{"formula": "MgSn5", "sg": "P-62m", "case": "(10-10) surface, 9.8 Å film", "xc": "DFT-HSE06", "theoretical energy band gap [eV]": 0.00}